Calculations on HgTiNSb (P3m1) with DFT-PBE (remark: doubtful) yield an electronic DOS in a window of about ±0.2 eV centered on the Fermi energy of 0.114 states/eV per atom.